Q: What does r2SCAN on HSE06 geometries give for the Si(C)-V(C) associate in 4H-SiC (4H polytype, charge -1, spin 1/2, on the quasi-cubic site of C and the quasi-cubic site of C, about C1 symmetry, nucleus: Si with 3 C at 1.90 to 1.97 Å, with the most spin) (remark: the isotropic part lacks core polarization)?
A: The ²⁹Si a_iso is -405 MHz and the anisotropic part b of the silicon-29 hyperfine interaction (where A∥ = a + 2b) is -30.3 MHz.

Q: What does PBEsol on HSE06 geometries give for Co(Si) in Si (charge -1, spin 1, about Cs symmetry, nucleus: Si with 1 Co at 2.33 Å and 3 Si at 2.34 to 2.37 Å, 2.33 Å from the atom with the most spin) (remark: rough, as it's sensitive to the k-mesh; the isotropic part lacks core polarization)?
A: The ²⁹Si a_iso is 7.85 MHz and the anisotropic part b of the silicon-29 hyperfine interaction (where A∥ = a + 2b) is -1.14 MHz.

Task: estimate the PBEsol on HSE06 geometries result for the As(Si)-V(Si) associate in α-quartz SiO₂ (charge 0, spin 1/2, about C1 symmetry, nucleus: Si with 4 O at 1.61 to 1.62 Å, 3.12 Å from the atom with the most spin) (remark: the isotropic part lacks core polarization).
Answer: ²⁹Si a_iso 0.16 MHz and anisotropic part b of the silicon-29 hyperfine interaction (where A∥ = a + 2b) -0.40 MHz

Task: estimate the DD-PBE0 on HSE06 geometries result for P(N) in β-Si₃N₄ (charge +1, spin 1/2, on the N site with 3 Si at a mean 1.73 Å, about C3h symmetry, nucleus: Si with 4 N at 1.72 to 1.73 Å, 4.38 Å from the atom with the most spin, mean of 6 alike) (remark: this charge is never the stable one; the isotropic part lacks core polarization).
Answer: ²⁹Si a_iso -0.61 MHz and anisotropic part b of the silicon-29 hyperfine interaction (where A∥ = a + 2b) -0.24 MHz